With r²SCAN ΔSCF on r²SCAN+rVV10 geometries, we obtain for a surface Mo atom (bonded to 10 Mo, and to F of the adsorbate; 0.1 Å above the adsorbate-free surface's top heavy atom) beside intact adsorbed HF on clean Mo(110) (at a coverage of 0.89/nm²) (remark: its lab check passed, but had no case like this; at best metastable, as a reacted form is lower) a Mo 3d5/2 core-level binding energy (CLBE, Fermi-level reference, aligned to one measured peak) of 227.83 eV, a XPS chemical shift of Mo 3d5/2 from the substrate component of -0.07 eV, a Mo 3d5/2 CLS in the initial-state approximation, relative to the substrate peak of 0.08 eV and a final-state component of the Mo 3d5/2 CLS (referenced to the substrate line) of -0.15 eV.